Compound  Case  Method  Remark  Result
β-phase Si3N4(0001) with 6.0 Si-H and 6.0 NH per square nanometre  etch step (*N)2(*NH)SiH + HF(g) + NH3(g) → (*N)(*NH)SiHF + *NH + NH3(g) (HF breaking the Si-N back bond (to *N), with NH3 as the proton's relay), 1.50 nm² surface cell  rev-vdW-DF2//r2SCAN+rVV10  r2SCAN+rVV10 missed its lab check on barriers; a better way to the gas may need less  overall barrier (largest rise from any state to a later one, desorption included) 1.19 eV
α-AlF3(01-12) at its fivefold site  ligand transfer F* + Sn(acac)2 → acac* + SnF(acac), which hands acac to a top Al atom (originally bonded to 5 F), 1.92 nm² cell  ωB97M-V//r2SCAN+rVV10  r2SCAN+rVV10 missed its lab check on barriers; a higher saddle may lie on the way; a lower path may exist; a more strongly bound state lies off this path; the saddle covers only a later part of the step; the saddle may be that of another motion  overall barrier (largest rise from any state to a later one, desorption included) 1.10 eV
near-surface O out-diffusion in Cu(100)  least strongly bound atom of the O adlayer (5.1 nm⁻², 3 per cell), from its lowest-energy site within 2.15 Å below the surface to its lowest-energy adsorption site, other adatoms remaining on the surface  BEEF-vdW on rescaled rev-vdW-DF2 geometries  not checked against measurements  overall barrier (without zero-point energy) 0.41 eV
hydroxylated anatase-phase TiO2 (001), terminal OH site density 4.7 per nm²  reaction O-H* + Zr(NMe2)4 → O-Zr(NMe2)3* + HNMe2 (first ligand exchange), 1.28 nm² surface cell  rev-vdW-DF2//r2SCAN+rVV10  r2SCAN+rVV10 missed its lab check on barriers; no saddle was found; other bonds change too  overall barrier (largest rise from any state to a later one, desorption included) 0.91 eV
Si(111), with one H on each top Si atom  etch step (*Si)Ge(OH)3 + H(g) → *Si• + GeH(OH)3(g) (H• breaking the last Ge-Si back bond, from the Ge side), 1.15 nm² cell  HSE06-D3(BJ)//r2SCAN+rVV10 with a CCSD(T) cluster correction  this method missed its lab check on barriers; for an etchant aimed at that atom, though a free one may go elsewhere; no saddle was found; semilocal DFT tends to lower or remove radicals' barriers  overall barrier (largest rise from any state to a later one, desorption included) 0.33 eV
(101) face of α-cristobalite (SiO2) bearing 4.9 single silanols (≡Si–OH) per square nanometre  reaction Si-O-H* + Zr(NMe2)4 → Si-O-Zr(NMe2)3* + HNMe2 (next cycle's ligand exchange; following O-H* + SiCl4 → O-SiCl3* + HCl and then O-SiCl3* + H2O → O-SiCl2(OH)* + HCl and then O-SiCl2(OH)* + H2O → O-SiCl(OH)2* + HCl and then O-SiCl(OH)2* + H2O → O-Si(OH)3* + HCl; the grafted Si is bonded to one O of the surface), 1.63 nm² supercell  RPBE//r2SCAN+rVV10  r2SCAN+rVV10 missed its lab check on barriers; no saddle was found; the barrier from the intact adsorbed state is unknown  overall barrier (largest rise from any state to a later one, desorption included) 0.00 eV
BaF2(111) surface  ligand transfer F* + BCl3 → Cl* + BFCl2, which hands Cl to a top Ba atom (originally bonded to 7 F), 1.48 nm² surface cell  ωB97M-V//r2SCAN+rVV10  r2SCAN+rVV10 missed its lab check on barriers; a lower path may exist; a more strongly bound state lies off this path; the saddle may be that of another motion  overall barrier (largest rise from any state to a later one, desorption included) 0.78 eV
fluorinated α-phase Al2O3(0001) with 15.3 F per square nanometre  ligand transfer F* + AlCl2(CH3) → Cl* + AlFCl(CH3), which hands Cl to a top Al atom (originally bonded to 3 O and 3 F), 1.37 nm² surface cell  rev-vdW-DF2//r2SCAN+rVV10  r2SCAN+rVV10 missed its lab check on barriers; a surface atom is also pulled from its site; the product has a lower form  overall barrier (largest rise from any state to a later one, desorption included) 2.57 eV
F migration at Ir(111) (toward the bulk)  the most weakly bound atom of an adsorbed layer of 10.3 F atoms/nm² (6 per cell), with the others left on the surface, from its most stable site on the surface to that 2.15 to 4.3 Å deep  BEEF-vdW on rescaled rev-vdW-DF2 geometries  not checked against measurements; the saddle leads to a state with a displaced host atom  overall barrier (without zero-point energy) 6.02 eV
LaF3(0001)  ligand transfer F* + HI → I* + HF, which hands I to a top La atom (originally bonded to 9 F), 1.33 nm² cell  HSE06-D3(BJ)//r2SCAN+rVV10  r2SCAN+rVV10 missed its lab check on barriers; a higher saddle may lie on the way; a lower path may exist; a more strongly bound state lies off this path; other bonds change too; the saddle may be that of another motion  overall barrier (largest rise from any state to a later one, desorption included) 0.46 eV
O migration at Ru(10-10) (toward the bulk)  14.4 oxygen adatoms per square nanometer (10 per cell), all left on the surface but the most weakly bound, which moves from its best buried site no deeper than 2.15 Å to its best site 2.15 to 4.3 Å deep  RPBE on rescaled rev-vdW-DF2 geometries  not checked against measurements  overall barrier (without zero-point energy) 2.14 eV
ZnF2(110)  ligand transfer F* + GeCl4 → Cl* + GeFCl3, which hands Cl to a top Zn atom (originally bonded to 5 F), 1.65 nm² cell  r2SCAN+rVV10  this method missed its lab check on barriers; a more strongly bound state lies off this path  overall barrier (largest rise from any state to a later one, desorption included) 0.85 eV
outward diffusion of H at the Si/Ti-terminated C54-TiSi2(131) surface  axes a < b < c, 1.4 H atoms/nm², from its most stable site up to 2.15 Å deep to that on the surface  BEEF-vdW on rescaled rev-vdW-DF2 geometries  not checked against measurements  overall barrier (without zero-point energy) 0.19 eV
fluorine outdiffusion at silicon-terminated tetragonal MoSi2(112)  9.7 F/nm² adlayer (8/cell), weakest-bound atom, 2.15–4.3 Å deep → subsurface ≤ 2.15 Å deep, most stable site of each range, rest on the surface  r2SCAN+rVV10 on rescaled rev-vdW-DF2 geometries  not checked against measurements; a whole plane shifted sideways, so it may depend on the slab's size; a lower route may have been missed  overall barrier (without zero-point energy) 0.59 eV
amorphous GaF3  ligand transfer F* + SiHCl(CH3)2 → Cl* + SiHF(CH3)2, which hands Cl to a top Ga atom (originally bonded to 5 F), 1.39 nm² cell  rev-vdW-DF2//r2SCAN+rVV10  r2SCAN+rVV10 missed its lab check on barriers; a more strongly bound state lies off this path; one site of one small amorphous model  overall barrier (largest rise from any state to a later one, desorption included) 0.43 eV
monoclinic HfO2(001) hydroxylated to 7.6 bridging OH/nm²  reaction O-H* + O-BCl2* → (O)2BCl* + HCl (later ligand exchange; following O-H* + BCl3 → O-BCl2* + HCl; the grafted B is bonded to two O of the surface), 1.06 nm² supercell  HSE06-D3(BJ)//r2SCAN+rVV10  r2SCAN+rVV10 missed its lab check on barriers; a lower path may exist; the path ends above the lowest product, and the step's own rise may be far lower; the products lie above the transition state; the saddle covers only part of the step  overall barrier (largest rise from any state to a later one, desorption included) 1.75 eV